{"formula": "Sc2HfPt2", "sg": "P-3m1", "xc": "GGA-PBEsol", "density of states within about 0.2 eV of the Fermi level [states/eV per atom]": 0.598, "shear modulus (Hill average) [GPa]": 48.19, "Young's modulus (Hill average) [GPa]": 129.0, "elastic constant C11 [GPa]": 202.9, "elastic constant C12 [GPa]": 106.0, "elastic constant C13 [GPa]": 101.9}
{"formula": "CuPd2In", "sg": "Fm-3m", "case": "on the lattice of HfPd2In", "xc": "optB88-vdW", "density of states within about 0.2 eV of the Fermi level [states/eV per atom]": 0.446, "mean Fermi velocity [10⁵ m/s]": 7.747}
{"formula": "PtGeSi", "sg": "Imm2", "xc": "LDA", "density of states within about 0.2 eV of the Fermi level [states/eV per atom]": 0.423, "mean Fermi velocity [10⁵ m/s]": 8.358}
{"formula": "Hf2TaS2Se4", "sg": "P3m1", "xc": "HSE06+D3(BJ)", "density of states within about 0.2 eV of the Fermi level [states/eV per atom]": 0.152}
{"formula": "Sr2PtZnN", "sg": "P4/mmm", "xc": "HSE06", "density of states within about 0.2 eV of the Fermi level [states/eV per atom]": 0.541, "shear modulus (Hill average) [GPa]": 29.50, "Young's modulus (Hill average) [GPa]": 76.34, "elastic constant C11 [GPa]": 91.77, "elastic constant C12 [GPa]": 13.49, "elastic constant C13 [GPa]": 49.78}
{"formula": "antiperovskite Mn3ZnN", "sg": "Pm-3m", "xc": "HSE06", "density of states within about 0.2 eV of the Fermi level [states/eV per atom]": 0.321, "spin polarisation near the Fermi level [%]": -11.82, "largest spin moment on one atom [μB]": 3.709, "experiment": "ordered moment = 1 μB (cubic, for Mn, 4.2 K, Mn II site)"}
{"formula": "TaTiVN3", "sg": "P-6", "xc": "HSE06", "density of states within about 0.2 eV of the Fermi level [states/eV per atom]": 0.172}
{"formula": "SrPd", "sg": "R-3m", "case": "lattice fixed to that of SrCu", "xc": "vdW-DF-C09", "density of states within about 0.2 eV of the Fermi level [states/eV per atom]": 0.610, "mean Fermi velocity [10⁵ m/s]": 3.119}
{"formula": "TiIrRuSn", "sg": "I-4m2", "xc": "LDA+SOC", "density of states within about 0.2 eV of the Fermi level [states/eV per atom]": 0.335}
{"formula": "Ba2RuRhGe2", "sg": "P-4m2", "case": "-1% uniaxial strain along [100]", "xc": "HSE06", "density of states within about 0.2 eV of the Fermi level [states/eV per atom]": 0.694, "energy relative to the unstrained cell [meV/atom]": 0.985, "uniaxial stress, positive in tension [GPa]": -1.076}
{"formula": "La2PdCuGe2", "sg": "P-6m2", "xc": "HSE06", "density of states within about 0.2 eV of the Fermi level [states/eV per atom]": 0.351}
{"formula": "Sr5Ga", "sg": "P4/mmm", "xc": "GGA-PBEsol", "density of states within about 0.2 eV of the Fermi level [states/eV per atom]": 1.056, "shear modulus (Hill average) [GPa]": 10.61, "Young's modulus (Hill average) [GPa]": 26.20, "elastic constant C11 [GPa]": 36.42, "elastic constant C12 [GPa]": 3.14, "elastic constant C13 [GPa]": 10.78}
{"formula": "SrCu4P2", "sg": "R-3m", "xc": "HISS", "density of states within about 0.2 eV of the Fermi level [states/eV per atom]": 0.076}
{"formula": "CaAl2Ge2", "sg": "P-3m1", "xc": "PBEsol+SOC", "density of states within about 0.2 eV of the Fermi level [states/eV per atom]": 0.121}
{"formula": "Y2InC", "sg": "R-3m", "xc": "LDA", "remark": "doubtful: the average over energy may be far from the value at the Fermi level itself, and can even change the other way", "density of states within about 0.2 eV of the Fermi level [states/eV per atom]": 0.745}
{"formula": "NaMgLaAg", "sg": "F-43m", "case": "lattice fixed to that of CaMgLaAg", "xc": "r2SCAN+rVV10", "density of states within about 0.2 eV of the Fermi level [states/eV per atom]": 0.942, "mean Fermi velocity [10⁵ m/s]": 3.467}
{"formula": "Ba2Y2LiAg3", "sg": "I4mm", "case": "uniaxial strain ∥ [001]: -1.5%, transverse dimensions constant", "xc": "LAK", "density of states within about 0.2 eV of the Fermi level [states/eV per atom]": 0.860}
{"formula": "MgTiPdIn", "sg": "P4mm", "xc": "r²SCAN", "density of states within about 0.2 eV of the Fermi level [states/eV per atom]": 0.708, "Drude plasma energy (mean over directions) [eV]": 4.058, "Drude plasma energy (in the basal plane) [eV]": 3.732, "Drude plasma energy (along c) [eV]": 4.641, "resistivity times mean free path, ρλ (mean over directions) [10⁻¹⁶ Ω m²]": 13.95, "resistivity times mean free path, ρλ (in the basal plane) [10⁻¹⁶ Ω m²]": 16.96}
{"formula": "TiPdIn", "sg": "P63/mmc", "case": "on the lattice of TiPdAl", "xc": "optB88-vdW", "density of states within about 0.2 eV of the Fermi level [states/eV per atom]": 0.679}
{"formula": "GdNi4In", "sg": "F-43m", "xc": "r²SCAN", "density of states within about 0.2 eV of the Fermi level [states/eV per atom]": 0.658, "spin polarisation near the Fermi level [%]": 16.07, "largest spin moment on one atom [μB]": 7.053}
{"formula": "B2PSb", "sg": "C2/m", "xc": "LDA (VWN)", "density of states within about 0.2 eV of the Fermi level [states/eV per atom]": 0.389, "mean Fermi velocity [10⁵ m/s]": 9.910}
{"formula": "Hf2ZrInC", "sg": "P4/mmm", "case": "lattice fixed to that of Hf2TiInC", "xc": "HSE06", "density of states within about 0.2 eV of the Fermi level [states/eV per atom]": 0.395}
{"formula": "NbWSSe3", "sg": "P3m1", "xc": "GFN1-xTB (tight binding)", "density of states within about 0.2 eV of the Fermi level [states/eV per atom]": 0.789}
{"formula": "Li5Pt", "sg": "P4/mmm", "xc": "WC", "density of states within about 0.2 eV of the Fermi level [states/eV per atom]": 0.353, "shear modulus (Hill average) [GPa]": 13.34, "Young's modulus (Hill average) [GPa]": 34.04, "elastic constant C11 [GPa]": 39.19, "elastic constant C12 [GPa]": 29.75, "elastic constant C13 [GPa]": 19.13}